{"formula": "amorphous In-Ga oxide (In:Ga = 1:5)", "case": "O atom (bonded to 3 Ga; 2.70 Å from the defect) at an O vacancy holding one H (charge -1; as H on metal; the missing O was bonded to 3 Ga; nearest metals Ga at 1.6 Å, In at 1.8 Å, Ga at 2.1 Å, Ga at 3.1 Å and Ga at 3.4 Å)", "xc": "r2SCAN", "remark": "such values missed their lab check; a learned potential made the glass; metals trap two of the electrons, and in HSE06 such forms are almost never as stable as charge +1", "electric quadrupole coupling constant C_Q of the O-17 nucleus [MHz]": 4.56, "electric-field-gradient (EFG) asymmetry η": 0.26}
{"formula": "the reaction Al(N(CH3)2)2Cl* → Al(N(CH3)2)Cl* + N(CH3)2* on Al/Rh-terminated RhAl(110)", "xc": "rev-vdW-DF2", "remark": "this method missed its lab check", "activation energy from the adsorbed reactant [eV]": 0.69, "transition-state energy relative to the gas-phase reactant [eV]": -2.06}
{"formula": "bond scission of adsorbed SiHCl that gives SiCl* and H* on nickel (111)", "xc": "r²SCAN+rVV10//rev-vdW-DF2", "remark": "the same calculation in rev-vdW-DF2 missed its lab check; the saddle is mainly another motion than the bond's breaking", "activation energy from the adsorbed reactant [eV]": 0.14}
{"formula": "bare Cu(111) vs. a-SiO₂ (4.1 OH/nm²)", "case": "initial uptake of HfI4 after the inhibitor trimethoxy(propyl)silane (100 Pa; a full layer wherever it stays), precursor pressure of 10 Pa", "xc": "transition-state theory on r²SCAN+rVV10 (no better than guessing on published processes)", "remark": "this method missed its lab check on sticking probabilities; first steps on ideal surfaces, not a film's selectivity; one patch of a glass that a learned potential made; the reference surface relaxed to a lower form; the slab has a lower form; this approach missed its lab check on selectivity; uptake on Cu(111) may be too high", "log10 of the Cu(111)/SiO₂ uptake rate ratio at 150 °C": 0.0, "log10 of the Cu(111)/SiO₂ uptake rate ratio at 250 °C": 0.0, "log10 of the Cu(111)/SiO₂ uptake rate ratio at 350 °C": 0.0}
{"formula": "cleavage of the Si–Si bond in the Si cluster model SiH₂F-SiH₃ by HF in water", "case": "extra explicit waters: 3, etchant: 1 M, mechanism: associative", "xc": "r²SCAN-D4/SMD//B3LYP-D4", "remark": "this method missed its lab check", "Gibbs free energy of the reactant complex relative to the separated reactants at 25 °C [kJ/mol]": 25.5, "ΔG_TS1 relative to the sum of the isolated reactants (Si–F bond making, T = 25 °C) [kJ/mol]": 24.4, "ΔG of the adduct intermediate with respect to the separate reactants at 25 °C [kJ/mol]": 24.0, "G_TS2 − ΣG(isolated reactants) at 25 °C (cleavage of the Si–Si bond and transfer of H) [kJ/mol]": 78.9, "G(product complex) − G(separated reactants) at 25 °C [kJ/mol]": -90.2}
{"formula": "H-covered Si(001)-2×1 with rebonded SB steps", "case": "reaction AsH3(g) + H* → AsH2* + H2(g) (exchange with a surface group; the two bonds swap partners) at a surface Si atom that is rebonded to a step, 4.73 nm² cell", "xc": "rev-vdW-DF2//r²SCAN+rVV10", "remark": "not checked against measurements; a lower path may exist", "ΔE‡ (from the adsorbed state) [eV]": 1.94, "E_TS relative to separated reactants [eV]": 1.70, "reverse barrier from the adsorbed products [eV]": 2.18, "overall barrier height, largest energy difference between any state and a later, higher one, counting desorption [eV]": 1.94}
{"formula": "Al(CH₃CH(CH₂)CH₃)3Cl/γ-TiAl(110) (Al-terminated)", "xc": "r²SCAN+rVV10//rev-vdW-DF2", "remark": "the same calculation in rev-vdW-DF2 missed its lab check; the slab's lower magnetic state isn't used", "formation energy referenced to solid Al and gas-phase CH₄, HCl and H₂ [eV]": 6.03}
{"formula": "H-covered 4H-SiC(0001)", "case": "neutral Ga atom on Si's site, 0.98 nm² cell", "xc": "r²SCAN+rVV10", "remark": "a state is metallic, and so sensitive to the k-mesh; charges from the smooth valence density", "Bader charge of the Ga atom (in the third atomic layer) [e]": 1.26, "Bader charge of the Ga atom (in the fifth atomic layer) [e]": 1.25}
{"formula": "heavily indium-doped 3C-SiC (F-43m, doping concentration 3.0×10²¹ cm⁻³, 6.25% Si-site substitution)", "case": "neutral dopants on a regular lattice, r2SCAN cell of the dopant-free crystal, SOC off", "xc": "TASK on r²SCAN geometries", "remark": "not checked against measurements", "ΔE on doping of the lowest split VBM level [eV]": -0.663, "spectral weight of the lowest VBM-derived level [%]": 24, "dopant-induced energy shift of the second-lowest-lying state split from the valence-band edge [eV]": 0.263, "VBM spectral weight (second split component from the bottom) [%]": 69}
{"formula": "2H-WSe₂", "case": "interstitial B, Δμ_i = 0 for all elements, relative to the elemental phases", "xc": "rev-vdW-DF2 with HSE06 band edges", "remark": "a lower state may be missing; not checked against measurements", "defect formation energy at mid-gap [eV]": 2.94, "equilibrium charge state for a mid-gap Fermi level [e]": 0.00}
{"formula": "reaction SnH₂F(g) + e⁻ → SnHF⁺(g) + H⁻(g) + e⁻", "xc": "r²SCAN-D4//ωB97X-D3(BJ)", "remark": "not checked against measurements", "thermochemical onset at 0 K [eV]": 10.19}
{"formula": "the first transition state in the aqueous cleavage of the Si-Ge bond of SiH(GeH3)(SiH3)-GeH3 (a cluster model of SiGe) by HF2⁻", "case": "3 further explicit waters, etchant at 1 mol/L, associative path; at this point: Si-F forms", "xc": "B3LYP-D4/C-PCM", "Si-Ge bond distance (bond to the leaving group) [Å]": 2.389, "imaginary frequency magnitude [cm^-1]": 82, "internuclear distance of the nascent Si–F bond [Å]": 2.085, "angle between the incoming and leaving groups at the reaction center [degrees]": 88}